HgTe (F4̄3m, no. 216), -2% biaxial strain parallel to (110) by B1WC -> E_strain 6.500 meV/atom, average of the two in-plane principal stresses (tension taken as positive) -1.452 GPa
TiTe (P6̄m2, no. 187) by hybrid DFT (HSE06) -> computed E_gap 0.00 eV
Co₆NiTa₂V₂ (P3m1, no. 156), -4.5% biaxial strain parallel to (0001) by hybrid DFT (HSE06) -> near-Fermi-level density of states (DOS, window half-width ≈ 0.4 eV) 0.373 states/eV per atom
UPdSb₂ (P4/nmm, no. 129) by DFT (r2SCAN) (remark: not the ground state) -> net magnetization 0.63 μ_B/atom